First-principles data

Within r²SCAN, ordered LaMg₀.₅Zn₀.₅ [P4/mmm, tetragonal] is found to have a DOS at EF of 0.84 per eV per atom. TlLaTeSe [R3m] was studied in r²SCAN+rVV10, where its electron effective mass equals 1.10 m0.